Computed values

crystal; symmetry; system; functional; remark; result; expt.
monoclinic MoBa3O6; C2/m; (010) facet, 9.1 Å thick; HSE; doubtful: the cells may differ in a second way, such as a distortion that only some of them made, so their differences needn't come from the stated change; theoretical band gap 2.98 eV; -
Mg2Sc2MnS6; C2/m; (110) surface, 10.4 Å film; GGA-PBEsol; -; electron affinity 4.13 eV; -
triclinic In6NP2As3; P1; -; r²SCAN; -; theoretical gap between filled and empty levels 0.000 eV; -
monoclinic Ni2Ca2Ge; C2/c; (100) facet, 8.9 Å thick; SevenNet-l3i5 (machine-learned potential); -; surface energy 0.62 J/m²; -
monoclinic MgBrAt; C2/m; isolated sheet, 2L; HSE06+D3; -; "theoretical smallest direct gap 3.736 eV; hole mass (harmonic mean over directions) 0.421 m_e"; -
Rb3Mn2Br7; I4/mmm; (100) surface, 7.9 Å film; HSE; not the ground state; "mean distance to the nearest neighbour 2.868 Å; distance between the film's outermost nuclei 6.949 Å; shortest distance between two atoms 2.601 Å"; -
monoclinic NiPdSb4; P21/c; -; rVV10; -; density of states within about 0.4 eV of the Fermi level 0.458 states/eV per atom; -
4H-metallic silver; -; (11-20) facet, 8.6 Å thick; SCAN+rVV10; -; work function 4.28 eV; Ag (Fm-3m): work function 4.52 eV
rhombohedral UKF6; R-3; (11-20) facet, 7.7 Å thick; LDA+U; -; electron affinity 4.99 eV; -
orthorhombic Mg5S3Se2; Immm; -; CAM-B3LYP; -; theoretical band gap 5.90 eV; -
triclinic SbBO3; P-1; -; DFT-LDA; -; hole mass (harmonic mean over directions) 1.403 m_e; -
orthorhombic In2Co; Fddd; -; GGA-PBEsol; -; density of states within about 0.4 eV of the Fermi level 0.940 states/eV per atom; -
tetragonal MgRb2Cl2Br2; I4/mmm; (100) facet, 12.5 Å thick; SCAN; doubtful: it includes the strain energy of another functional's geometry; surface energy 0.25 J/m²; -
tetragonal Rh12Pt2Co; I4/m; -; r²SCAN; -; net magnetic moment 0.25 μB per atom; -
orthorhombic AuCoY2C; Cmmm; -; PET-OMat-S (machine-learned potential); -; volume 18.2 Å³ per atom; -
rhombohedral barium metatitanate; -; -; mBJ; -; mean electron effective mass 2.40 electron masses; BaTiO3 (P4mm): electron mass 6.5 m_e (n-type)
LiSeAsS; Cm; (010) surface, 13.2 Å film; HSE; -; ionization potential 5.48 eV; -
trigonal MnCr2; P-3m1; -; HSE; -; theoretical band gap 0.00 eV; -
orthorhombic HgCd4S5; Imm2; -; WC; without LO-TO splitting; highest zone-center phonon frequency 301 cm⁻¹; -
wurtzite beryllium monoxide; -; ruthenium substitutional on beryllium (Ru_{Be}), with 5.56% ruthenium; DD-r2SCANH; -; "net spin moment of the cell 2 μB; largest spin moment on one atom 1.615 μB"; -
tetragonal BiZr2O2; I4/mmm; -; r²SCAN; -; "lattice constant a 3.763 Å; lattice constant c 11.51 Å; density 8.630 g/cm³; mean distance to the nearest neighbour 2.391 Å; shortest distance between two atoms 2.192 Å"; -
orthorhombic Ti4SiN2; Cmcm; -; r²SCAN; -; density of states within about 0.4 eV of the Fermi level 0.493 states/eV per atom; -
hexagonal GaTi4SiC2; P-6m2; neutral silicon-on-carbon antisite (Si_{C}), 32 atoms per supercell; r²SCAN; -; "mean outward shift of the defect site's first shell of neighbours 0.173 Å; largest shift of a host atom 0.192 Å"; -
trigonal Ru2SrO6; P-31m; manganese substitutional on ruthenium (Mn_{Ru}), 1 of 6 replaced; r²SCAN; -; "lattice constant a 5.163 Å; lattice constant c 5.281 Å; mean distance from the doped site to its 6 nearest neighbours 1.885 Å; change in volume per atom -0.446 %"; -